DFT results

## AgRuSbO6 (C2/c)
r²SCAN results
number of 5p electrons per antimony atom in filled states: 1.0
antimony 5p band centre (filled states only, Fermi level at zero): -5.45 eV
number of 2p electrons per oxygen atom in filled states: 4.9
oxygen 2p band centre (filled states only, Fermi level at zero): -3.47 eV

## CsFeAlF6 (Pnma)
r2SCAN+U results
cell volume per atom: 14.6 Å^3/atom

## ordered Cs0.25K0.25Na0.5I (P2/m)
r2SCAN+rVV10 results
density-of-states mass of conduction electrons: 0.33 m₀
effective DOS N_c (T = 300 K): 4.7e+18 cm^-3
energy separation to the next conduction band: 0.64 eV
m_h*: 2.5 m₀
hole DOS mass m_dh: 3.0 m₀
effective density of states for holes at T = 300 K: 1.3e+20 cm^-3

## CsCuCdF6 (Imma)
r²SCAN results
maximum integrated spin magnetization within an atomic sphere: 1.16 Bohr magnetons
mean spin splitting ⟨ΔE_s⟩ of the filled bands (topmost 1 eV): 0.038 eV
mean spin splitting ⟨ΔE_s⟩ of the empty bands (lowest 1 eV): 0.013 eV
min E(other magnetic orders) − min E(altermagnetic orders): 2.1 meV per magnetic atom